Calculated properties

Crystal; Case; Method; Result
gaseous Zr(NMe2)3(NEtMe); -; PBE0-D3(BJ); "shortest Zr-N bond in the coordination sphere of the central atom 2.048 Å; d_max(Zr-N), center to ligand 2.056 Å; q(Zr) of the central atom, IAO 1.37 e; q(Zr) of the central atom from Bader analysis 2.39 e"
gaseous Zr(NH2)4⁺; doublet, cation of: tetraamidozirconium; ωB97X-D3(BJ); "shortest central atom–ligand distance d(Zr–N) 2.001 Å; longest Zr–N distance from the central atom to a ligand 2.278 Å; narrowest N–Zr–N angle 94 °; largest angle subtended at Zr by two N atoms 117 °"
gaseous [Zr(NH2)4]2; -; PBE0-D3(BJ); "shortest Zr-N bond in the coordination sphere of the central atom 2.054 Å; d_max(Zr-N), center to ligand 2.498 Å; q(Zr) of the central atom, IAO 1.55 e; q(Zr) of the central atom from Bader analysis 2.54 e; intramolecular distance between the two central atoms 3.244 Å"
gaseous Zr(NMe2)3(iPr-amd); iPr-amd: N,N'-diisopropylacetamidinato; PBE0-D3(BJ); "shortest Zr-N bond in the coordination sphere of the central atom 2.038 Å; d_max(Zr-N), center to ligand 2.328 Å; q(Zr) of the central atom, IAO 1.41 e; q(Zr) of the central atom from Bader analysis 2.45 e"
gaseous Zr(NMe2)4(thf); thf: tetrahydrofuran; PBE0-D3(BJ); "shortest Zr-N bond in the coordination sphere of the central atom 2.067 Å; d_max(Zr-N), center to ligand 2.078 Å; Zr-O bond length (central atom to ligand) 2.491 Å; q(Zr) of the central atom, IAO 1.39 e; q(Zr) of the central atom from Bader analysis 2.44 e"
gaseous Zr(NMe2)4(CO); -; PBE0-D3(BJ); "shortest Zr-N bond in the coordination sphere of the central atom 2.059 Å; d_max(Zr-N), center to ligand 2.072 Å; Zr-C bond length (central atom to ligand) 2.590 Å; q(Zr) of the central atom, IAO 1.33 e; q(Zr) of the central atom from Bader analysis 2.41 e"
gaseous [Zr(NHMe)4]2; -; PBE0-D3(BJ); "shortest Zr-N bond in the coordination sphere of the central atom 2.063 Å; d_max(Zr-N), center to ligand 2.600 Å; q(Zr) of the central atom, IAO 1.42 e; q(Zr) of the central atom from Bader analysis 2.47 e; intramolecular distance between the two central atoms 3.228 Å"